Computed values

According to r²SCAN, sodium dissolved at low concentration in Co2Ir (Cm, monoclinic) has a sodium heat of solution of 1.91 eV, an enthalpy of solution of Na at saturation of 1.91 eV and a misfit volume of Na of 6.6 Å³.